According to r2SCAN+rVV10, Zn4OS3 [P-43m] has a magnetic moment per atom of 0.0 μB per atom.

At the r²SCAN level, Mg₃₂Nb₁₅AsO₇₂ [P3, #143] shows a magnetic moment per atom of 0.0 μB per atom.

At the r²SCAN level, Pb8PdSn7Te16 [Cm] shows a magnetic moment per atom of 0.0 μB per atom.

According to r²SCAN, BaThO3 [Pnma] has a magnetic moment per atom of 0.0 μB per atom.

According to r2SCANh, α-niobium dioxide has a magnetic moment per atom of 0.0 μB per atom.

According to r²SCAN, Hf₅TiN₆ [P3̄m1, #164] has a magnetic moment per atom of 0.0 μB per atom.

At the r2SCAN+rVV10 level, BaSeF₆ [R3̄m, #166] shows a magnetic moment per atom of 0.0 μB per atom.

At the r2SCAN+rVV10 level, Rb2ErCl5 [Pnma] (remark: 4f moments left out) shows a magnetic moment per atom of 0.0 μB per atom.

According to r2SCANh, Bi₈Cd₁₆Sb₇AsO₄₈ [R3, #146] has a magnetic moment per atom of 0.0 μB per atom.

At the r2SCAN+rVV10 level, spinel nickel cobalt sulfide shows a magnetic moment per atom of 0.0 μB per atom.

According to r²SCAN, Ti4CoBi2 [I4/mcm] (remark: the magnetic order is undecided) has a magnetic moment per atom of 0.0 μB per atom.

According to r²SCAN, Y₂Ta₃Si₄ [P2₁/c, #14] has a magnetic moment per atom of 0.0 μB per atom.

At the r2SCAN+rVV10 level, BaCuSe₂ [P4/nmm, #129] shows a magnetic moment per atom of 0.0 μB per atom.

According to r²SCAN, Zr₅AgPb₃ [P6₃/mcm, #193] (remark: the magnetic order is undecided) has a magnetic moment per atom of 0.0 μB per atom.

At the r²SCAN level, Pt₂CuH₂ [I4/mmm, #139] shows a magnetic moment per atom of 0.0 μB per atom.

According to r²SCAN, Ta₂VOs [Fm3̄m, #225] (remark: the magnetic order is undecided) has a magnetic moment per atom of 0.0 μB per atom.

At the r²SCAN level, B82-Zr₂Al [P6₃/mmc, #194] shows a magnetic moment per atom of 0.0 μB per atom.

At the r2SCANh level, Sr₁₆Y₇Bi₈TiO₄₈ [P1, #1] (remark: the magnetic order is undecided) shows a magnetic moment per atom of 0.0 μB per atom.

At the r²SCAN level, LaIrO₃ [Pnma, #62] shows a magnetic moment per atom of 0.0 μB per atom.

At the HSE level, CaRh2O4 [Pnma] shows a magnetic moment per atom of 0.0 μB per atom.

At the r²SCAN level, Mn₁₅Ni₁₆Pd [Fm3̄m, #225] shows a magnetic moment per atom of 2.2 μB per atom.

According to r²SCAN, Mn₄Ni₁₅Sb [P4/mmm, #123] (remark: the magnetic order is undecided) has a magnetic moment per atom of 1.2 μB per atom.

According to r²SCAN, barium cadmium niobate (Ba₃CdNb₂O₉) [P3̄m1, #164] has a magnetic moment per atom of 0.0 μB per atom.

At the HSE level, TlPb2TaO6 [C2/m] shows a magnetic moment per atom of 0.0 μB per atom.